First-principles data

r2SCAN+D4 gives Ga1 I1 O1 (space group Pca2_1, no. 29) a calculated band gap of the free-standing monolayer of 1.52 eV.
PBE predicts that Th2AsCl2 (space group R-3m) has a calculated band gap of the free-standing monolayer of 0.00 eV.
r2SCAN+rVV10 predicts that I-copper(I) tetrathiomolybdate (space group I-42m, no. 121) has a calculated band gap of the free-standing monolayer of 1.36 eV.
vdW-DF-cx predicts that Ag2CuNbSe4 (space group I222) has a calculated band gap of the free-standing monolayer of 0.90 eV.
r2SCAN+rVV10 gives I4 Sn1 Sr1 (space group C2/m, no. 12) a calculated band gap of the free-standing monolayer of 2.75 eV.
rev-vdW-DF2 predicts that germanium dioxide (space group P-31m, no. 162) has a calculated band gap of the free-standing monolayer of 3.70 eV.